DFT results

We ran r2SCAN+rVV10 on K2Au2NpSe4 in C2/m and found that its energy above the hull (EAH) is 38 meV per atom, its cohesive energy of the solid is 3.87 eV atom⁻¹, its crystallographic density Dx is 7.32 g/cc and its ΔEf with SOC is -1.059 eV atom⁻¹.